Simulation summary

Formula, Symmetry, Theory, net magnetic moment μ [μB/atom]
LaMn2O6, P-31m, DFT-r2SCAN, 0.56